Computed values

Formula, System, Functional, Shortest adsorbate-surface F(ads)···Cu(surf) contact (non-bonded) [angstrom], Largest adsorption-induced change in C-F bond length [angstrom]
CF₄ on clean Cu(111), "coverage 1.14 per nm², intact", r²SCAN+rVV10, 3.17, -0.002